Simulation summary

Ti8ON7 (Fm-3m), (311) slab, terminated by 2 Ti (out of 3 Ti) over 4 N
functional: DFT (r2SCAN)
work function: 2.9 eV

scheelite YNbO4, point defect H_i
functional: r2SCAN with HSE06 band edges
zero phonon line (hole capture at charge -1): 3.77 eV
relaxation energy (hole capture at charge -1): 2.43 eV
emission peak if radiative (hole capture at charge -1): 1.34 eV
emission width at 300 K (hole capture at charge -1): 0.93 eV

CsSbPo2 (P21/c), Sn on Sb's site
functional: r2SCAN+rVV10 with HSE06 band edges
remark: further charges may be stable
transition level above valence band (+1/-1): 0.40 eV
transition level below conduction band (+1/-1): 0.35 eV

tetragonal SrSnO3 (I4/mcm), point defect H_i, under the most favorable growth conditions for the defect
functional: r2SCAN with HSE06 band edges
formation energy with Fermi level in mid gap: -0.03 eV

alpha-FeSi2, (101) slab, terminated by Si over Fe
functional: DFT (r2SCAN)
tensile surface stress averaged over directions: 0.7 N/m

PbSe3 (P2_1/m), (001) slab, terminated by Se over Se and Se, from the bulk band edges
functional: hybrid DFT (HSE06)
ionization potential: 4.8 eV

AgTe2Se4 (P-1), (010) slab, terminated by half a layer of Ag over Se
functional: r2SCAN+rVV10
tensile surface stress averaged over directions: -0.4 N/m

L10 MnIr (P4/mmm), (101) slab, terminated by MnIr over MnIr
functional: DFT (r2SCAN)
tensile surface stress averaged over directions: 1.6 N/m